Simulation summary

r2SCAN gives Hf2NbCr3N6 (#156) (external pressure of 2.5 GPa) a net moment of 0.62 μB per atom.

LDA gives ordered W0.75Mo0.25S2 (#44) (external pressure of 2 GPa) (remark: doubtful) a mean electron mass of 0.47 electron masses.

TPSS predicts that Pb6Si3C (#160) (remark: doubtful: it includes the strain energy of another functional's geometry) has an energy of formation of 0.79 eV per atom.

HSE06 gives V2Zr2SiGe (#107) a density of states within about 0.2 eV of the Fermi level of 0.357 states/eV per atom.